First-principles data

1. Cs₂LiNpCl₆ [#225]: r2SCAN+U average partial charge on cesium by Bader partitioning 0.88 e, average partial charge on lithium by Bader partitioning 0.92 e, average partial charge on neptunium by Bader partitioning 2.08 e, average partial charge on chlorine by Bader partitioning -0.80 e
2. Li₂HgCl₄ [#111]: r2SCAN+rVV10 shifted to the HSE06 gap direct-transition absorption onset at α = 1 × 10⁴ cm⁻¹ 4.13 eV, calculated optical absorption onset relative to Eg 0.02 eV, direct-transition absorption onset at α = 10 × 10⁴ cm⁻¹ 4.65 eV, α at 589 nm (direct transitions only) 0.00 per μm, maximum theoretical PV efficiency for a 0.5-micrometer-thick absorber (direct absorption only) 0.0 %
3. Mn(VO)₂(PO₄)₂ [#14]: r2SCAN+U net magnetization 0.00 μ_B/atom
4. Sc₅GeBi₂ [#62]: r²SCAN ΔEf -0.79 eV/atom
5. SrPd2InSi [P4/nmm]: r²SCAN calculated E_gap 0.00 eV
6. Rb₄PdO₄ [#12]: r²SCAN charge-current spin polarization Pj -100 %
7. BaMn₂Ga₉ [#191]: r²SCAN Im ε_inter at ħω = 0.5 eV 68, Im ε_inter at ħω = 0.75 eV 46, Im ε_inter at ħω = 1 eV 43, Im ε_inter at ħω = 1.25 eV 37, Im ε_inter at ħω = 1.5 eV 30, Im ε_inter at ħω = 2 eV 26
8. LiSrPuO₅ [#15]: r²SCAN ΔEf -2.67 eV/atom
9. Ca₂Ni₃CuSb₄ [#115]: r²SCAN ΔEf -0.52 eV/atom
10. (VO)2P2O7 [Pbcn]: r2SCAN+U electron effective mass m* 2.90 m_e
11. SrMn₆O₁₁ [#36]: r2SCAN+U shifted to the HSE06 gap index of refraction along a at a wavelength of 589 nm 3.83, refractive index at 589 nm for light polarized along b 4.58, refractive index for 589 nm light polarised parallel to the c-axis 3.61
12. C7H2NBr2Cl [P21/m]: r2SCAN+rVV10 nearest-neighbour C–H distance 1.08 Å, nearest-neighbour C–N distance 1.16 Å, closest C–C contact distance 1.38 Å, nearest-neighbour C–Cl distance 1.72 Å, nearest-neighbour C–Br distance 1.88 Å